First-principles data

Cd<sub>2</sub>HfTiO<sub>6</sub> (R3), [0001] axis strained uniaxially by -1.5% by N12 → ΔE vs. the undeformed cell 1.528 meV/atom, axial stress under uniaxial loading (tensile positive) -2.283 GPa
CuAl<sub>8</sub> (I4/mmm), +2% biaxial strain parallel to (001), zero out-of-plane strain by HSEsol (remark: doubtful) → ΔE vs. the undeformed cell 8.915 meV/atom
NiAgCu12Ge2 (Imm2), -3.6% biaxial strain in the (001) plane, other dimensions held by PET-OMat-S (machine-learned potential) → ΔE vs. the undeformed cell 32.90 meV/atom, direction-averaged in-plane stress σ<sub>ip</sub> (positive for tension) -12.85 GPa
ordered Mg<sub>0.5</sub>Zn<sub>0.5</sub>Se (P3m1), [0001] axis strained uniaxially by +4.5% by PET-MAD-S 1.6+D3(BJ) (machine-learned potential) → ΔE vs. the undeformed cell 13.00 meV/atom, axial stress under uniaxial loading (tensile positive) 3.868 GPa
Fe2CoPt2Ni3 (Pmmm), -2.25% uniaxial strain along [100] by EAM (force field) → ΔE vs. the undeformed cell 1.009 meV/atom, axial stress under uniaxial loading (tensile positive) -1.090 GPa
Cd<sub>3</sub>SbBr<sub>3</sub> (Pm-3m), -3.6% biaxial strain parallel to (111), zero out-of-plane strain by PET-MAD-S 1.6 (machine-learned potential) → ΔE vs. the undeformed cell 24.33 meV/atom, direction-averaged in-plane stress σ<sub>ip</sub> (positive for tension) -4.181 GPa
BaNiO3 (P63mc), +2% biaxial strain in the (10-10) plane, other dimensions held by PET-OMat-S (machine-learned potential) (remark: doubtful) → ΔE vs. the undeformed cell 6.434 meV/atom, direction-averaged in-plane stress σ<sub>ip</sub> (positive for tension) 3.398 GPa
Pt3CuNiAl3 (I4mm), +1% biaxial strain in the (100) plane by EAM (force field) → ΔE vs. the undeformed cell 2.206 meV/atom, direction-averaged in-plane stress σ<sub>ip</sub> (positive for tension) 2.455 GPa
ScAgHfS<sub>4</sub> (Imma), [010] axis strained uniaxially by -2% by r2SCAN → ΔE vs. the undeformed cell 1.871 meV/atom, axial stress under uniaxial loading (tensile positive) -1.339 GPa
IrRh<sub>5</sub>Al<sub>8</sub> (P2/m), +1.5% (001) biaxial strain by r2SCAN (remark: doubtful) → ΔE vs. the undeformed cell 5.986 meV/atom
Sc<sub>4</sub>TiCd<sub>5</sub> (P4/mmm), +1% biaxial strain parallel to (110), zero out-of-plane strain by PET-OMat-S (machine-learned potential) → ΔE vs. the undeformed cell 2.201 meV/atom, direction-averaged in-plane stress σ<sub>ip</sub> (positive for tension) 1.600 GPa
1T-PtS<sub>2</sub> (P-3m1), shear strain of +3.38% between the [1-100] and [0001] directions by GFN1-xTB (tight binding) (remark: doubtful: it relaxed to a cell whose proportions differ from the given one's by over 8%) → ΔE vs. the undeformed cell -46.31 meV/atom, τ<sub>shear</sub> 2.674 GPa
Rb<sub>3</sub>Cs<sub>3</sub>Cd<sub>6</sub>AsP<sub>5</sub> (P31m), [1-100] axis strained uniaxially by -0.75% by PBEsol → ΔE vs. the undeformed cell 0.408 meV/atom, axial stress under uniaxial loading (tensile positive) -0.557 GPa
Ba<sub>2</sub>CoAuN (P4/mmm), +1% (001) biaxial strain by r2SCAN (remark: doubtful) → ΔE vs. the undeformed cell 1.716 meV/atom
ordered ScTe<sub>0.5</sub>S<sub>0.5</sub> (R3m), +2% (10-10) biaxial strain by PBEsol → ΔE vs. the undeformed cell 8.710 meV/atom, direction-averaged in-plane stress σ<sub>ip</sub> (positive for tension) 3.405 GPa
rhombohedral graphite (C) (R-3m), uniaxially strained by +2% along [0001], zero transverse strain by rev-vdW-DF2 → ΔE vs. the undeformed cell 0.320 meV/atom, axial stress under uniaxial loading (tensile positive) 0.711 GPa